NbZnIn2 in #123 by MACE-MPA-0 (machine-learned potential) -> lowest Γ-point phonon frequency excluding acoustic modes (imaginary reported as negative) 104.3 1/cm
CaSn2Sb in P4/mmm by GGA-PBEsol -> bulk modulus B0 51 GPa
Ag3TlTiS4 in #215 by PET-OMat-S (machine-learned potential) -> atomic volume 26.4 Å³ per atom
LiNbIrGa in #216 by GGA-PBEsol (remark: doubtful) -> static εr 37.5
ordered In0.5Al0.5Se in #15 by HSE -> average distance d_avg from Al to the 4 nearest atoms 2.402 Å
CdHg4SeTe4 in R3m by vdW-DF-cx (remark: doubtful: it includes the strain energy of another functional's geometry) -> formation energy from the elements -0.13 eV per atom
ordered Rb0.5K1.5NaP in #156, at the lattice parameters of RbK3Na2As2 by r²SCAN -> calculated minimum direct energy gap 0.634 eV
Sn4MgS5 in #166 by GGA-PBEsol -> lowest Γ-point phonon frequency excluding acoustic modes (imaginary reported as negative) 41.09 1/cm